DFT results

O vacancy near the interface of orthorhombic HfO<sub>2</sub>(100) on amorphous SiO<sub>2</sub>, in orthorhombic HfO<sub>2</sub>, 0.3 Å from interface 1, at a mixed 2Hf/1Si coordinated site / HISS (remark: one site in one model; the same calculation in HSE06 missed its lab check) / E<sub>t</sub> − E<sub>V</sub> (+2/0, o-HfO<sub>2</sub>) 4.46 eV / E<sub>t</sub> − E<sub>V</sub> (0/-1, o-HfO<sub>2</sub>) 5.74 eV / E<sub>t</sub> − E<sub>V</sub> (-1/-2, o-HfO<sub>2</sub>) 5.87 eV